Simulation summary

PtHf2S5Se (P3m1), uniaxially strained by +2% along [1-100] | PET-MAD-S 1.6+D3(BJ) (machine-learned potential) | wavenumber of the lowest-lying optical phonon at the Brillouin zone centre (negative if imaginary): 21.36 cm-1
Y3MgN (Pm-3m), (001) plane strained biaxially by +1.5% | hybrid DFT (HSE06) | wavenumber of the lowest-lying optical phonon at the Brillouin zone centre (negative if imaginary): 116.4 cm-1
tantalum phosphide (TaP) (I4_1md), (001) plane strained biaxially by -0.8% | DFT-LDA | wavenumber of the lowest-lying optical phonon at the Brillouin zone centre (negative if imaginary): 146.5 cm-1
RhB (P63/mmc) | DFT-LDA | wavenumber of the lowest-lying optical phonon at the Brillouin zone centre (negative if imaginary): 217.3 cm-1
Ru2CuAl3 (Amm2) | hybrid DFT (HSE06) | wavenumber of the lowest-lying optical phonon at the Brillouin zone centre (negative if imaginary): 95.28 cm-1
Ga5InAs6 (P-4m2) | DFT (PBEsol) | wavenumber of the lowest-lying optical phonon at the Brillouin zone centre (negative if imaginary): 44.58 cm-1 | average lattice thermal conductivity at room temperature: 18.82 W/mK | 300 K lattice thermal conductivity (LTC) transverse to the c axis: 20.96 W/mK | κ_L,c(300 K): 14.55 W/mK | average lattice thermal conductivity of the isotopically pure crystal at room temperature: 19.01 W/mK
delta′-dititanium nitride, biaxially strained by +2% in the (001) plane, cell otherwise fixed | GFN1-xTB (tight binding) | wavenumber of the lowest-lying optical phonon at the Brillouin zone centre (negative if imaginary): 173.6 cm-1
Ir3Mg (Imm2) | DFT (r2SCAN) | wavenumber of the lowest-lying optical phonon at the Brillouin zone centre (negative if imaginary): 121.0 cm-1
K2PbHfTe4 (P2/m) | hybrid DFT (HSE06) | wavenumber of the lowest-lying optical phonon at the Brillouin zone centre (negative if imaginary): 37.00 cm-1
CF5NS2 (P-1) | MACE-MPA-0+D3(BJ) (machine-learned potential) | wavenumber of the lowest-lying optical phonon at the Brillouin zone centre (negative if imaginary): 39.62 cm-1
Ruddlesden-Popper rubidium tetrachlorocadmate | DFT (PBEsol) | wavenumber of the lowest-lying optical phonon at the Brillouin zone centre (negative if imaginary): 30.15 cm-1 | ⟨ε_∞⟩: 2.873 | orientationally averaged refractive index in the long-wavelength limit: 1.695 | optical birefringence (extraordinary minus ordinary): -0.034
ordered K2Te0.5Se0.5 (P4/mmm) | DFT (PBEsol) | wavenumber of the lowest-lying optical phonon at the Brillouin zone centre (negative if imaginary): 65.31 cm-1 | ⟨ε_∞⟩: 3.467 | orientationally averaged refractive index in the long-wavelength limit: 1.862 | optical birefringence (extraordinary minus ordinary): 0.003
zinc silicon nitride (ZnSiN2) (R-3m) | PET-MAD-S 1.6 (machine-learned potential) | wavenumber of the lowest-lying optical phonon at the Brillouin zone centre (negative if imaginary): 110.8 cm-1 | average lattice thermal conductivity at room temperature: 11.16 W/mK | 300 K lattice thermal conductivity (LTC) transverse to the c axis: 13.53 W/mK | κ_L,c(300 K): 6.420 W/mK | average lattice thermal conductivity of the isotopically pure crystal at room temperature: 11.41 W/mK
TiCdCu2S2Se2 (Fmm2), constrained to the Cu2ZnTiS2Se2 lattice | DFT (PBEsol) | wavenumber of the lowest-lying optical phonon at the Brillouin zone centre (negative if imaginary): 31.00 cm-1
sulfuric acid (H2SO4) (C2/c), at 3 GPa | rVV10 | wavenumber of the lowest-lying optical phonon at the Brillouin zone centre (negative if imaginary): 50.59 cm-1
magnesium metasilicate post-perovskite (Cmcm), shear strain of +2.25% between the [010] and [100] directions | DFT (PBEsol) | wavenumber of the lowest-lying optical phonon at the Brillouin zone centre (negative if imaginary): 203.3 cm-1
AlZn3Mg2 (R-3m), (0001) plane strained biaxially by -1.6% | PET-OMAD-S (machine-learned potential) | wavenumber of the lowest-lying optical phonon at the Brillouin zone centre (negative if imaginary): 71.89 cm-1
NiHfLa (P4/nmm) | PET-OMat-S (machine-learned potential) | wavenumber of the lowest-lying optical phonon at the Brillouin zone centre (negative if imaginary): 67.28 cm-1
RhYP (P-62m) | DFT (PBEsol) | wavenumber of the lowest-lying optical phonon at the Brillouin zone centre (negative if imaginary): 80.09 cm-1 | phonon contribution to the basal-plane electrical resistivity at room temperature: 188.1 μΩ-cm | c-axis resistivity due to electron-phonon scattering at room temperature: 87.34 μΩ-cm | electron-phonon coupling constant λ: 1.550 | electron mean free path at room temperature: 1.893 nm
Cd2BeO3 (Imm2), (001) plane strained biaxially by -1.6% | DFT (PBEsol) | wavenumber of the lowest-lying optical phonon at the Brillouin zone centre (negative if imaginary): 58.49 cm-1
AuSr2P (Fm-3m) | BLYP | wavenumber of the lowest-lying optical phonon at the Brillouin zone centre (negative if imaginary): 75.53 cm-1
GeSi8C (R3m) | DFT (r2SCAN) | wavenumber of the lowest-lying optical phonon at the Brillouin zone centre (negative if imaginary): 75.19 cm-1
ordered K0.25Rb0.75AgSe (I4mm), shear strain of +1.8% between the [001] and [110] directions | DFT (PBEsol) | wavenumber of the lowest-lying optical phonon at the Brillouin zone centre (negative if imaginary): 30.79 cm-1
ZnCuSr2 (R3m), uniaxially strained by +3.6% along [11-20] | DFT (PBEsol) | wavenumber of the lowest-lying optical phonon at the Brillouin zone centre (negative if imaginary): 66.97 cm-1
In2Al2N3As (Pmm2) | DFT (PBEsol) | wavenumber of the lowest-lying optical phonon at the Brillouin zone centre (negative if imaginary): 66.17 cm-1
InAuNi2 (P4/mmm) | SevenNet-l3i5 (machine-learned potential) | wavenumber of the lowest-lying optical phonon at the Brillouin zone centre (negative if imaginary): 88.52 cm-1
CaNaP (F-43m) | DFT-LDA | wavenumber of the lowest-lying optical phonon at the Brillouin zone centre (negative if imaginary): 206.0 cm-1
normal spinel magnesium orthostannate (Fd-3m) | DFT (r2SCAN) | wavenumber of the lowest-lying optical phonon at the Brillouin zone centre (negative if imaginary): 156.5 cm-1 | average lattice thermal conductivity at room temperature: 28.72 W/mK | average lattice thermal conductivity of the isotopically pure crystal at room temperature: 30.05 W/mK
Zn3Hg2MgS6 (P3m1), at 1 GPa | hybrid DFT (HSE06) | wavenumber of the lowest-lying optical phonon at the Brillouin zone centre (negative if imaginary): 22.47 cm-1
ordered In0.25Ga0.75P0.5Sb0.5 (P3m1), biaxially strained by +3% in the (0001) plane, cell otherwise fixed | DFT (r2SCAN) | wavenumber of the lowest-lying optical phonon at the Brillouin zone centre (negative if imaginary): 41.09 cm-1
MoYGe (P4/nmm) | hybrid DFT (HSE06) (remark: doubtful) | wavenumber of the lowest-lying optical phonon at the Brillouin zone centre (negative if imaginary): 107.8 cm-1
AuTa (P4/mmm), constrained to the TaPt lattice | HISS | wavenumber of the lowest-lying optical phonon at the Brillouin zone centre (negative if imaginary): 131.7 cm-1